DFT results

| Formula | Space group | Case | Functional | Mean surface energy [J/m²] | Mean tensile surface stress averaged over directions [N/m] |
|---|---|---|---|---|---|
| Sc2In | No. 194 | (0001) facet, top layer Sc, then ScIn and, on the other side, top layer ScIn, then Sc | r2SCAN | 1.33 | 0.8 |
| In7GaP8 | F-43m | (110) surface, ending in P over In4P2 and, on the other side, ending in In3GaP4 over P | r²SCAN+rVV10 | 0.85 | 0.5 |